Calculated properties

When Ag2BaSiS2Te2 (100) (space group C2, #5) (17.8 Å thick film) is calculated with r2SCAN meta-GGA (remark: doubtful: the cells may differ in a second way, such as a distortion that only some of them made, so their differences needn't come from the stated change), the surface energy σ is 0.2 J/m².
When a Li substitutional on Pt (Li_Pt) in L12 AgPt3 (space group Pm-3m, #221) (Li doping level: 8.33%) is calculated with GGA-PBEsol, the average DOS within approximately ±0.4 eV of the Fermi level is 0.861 states/eV per atom.
We ran HSE06+D3 on a sheet of CdAt2 (space group R-3m) (4 layers) and found that its calculated Eg (direct) is 2.375 eV and its direction-averaged hole mass mh (harmonic mean) is 0.559 m_0.
When a neutral Pd vacancy (site 3 of 4) in Hf2MnPd9 (space group P4/mmm) (24-atom cell, from the pure elements) is calculated with r2SCAN meta-GGA, the E_f is 2.1 eV.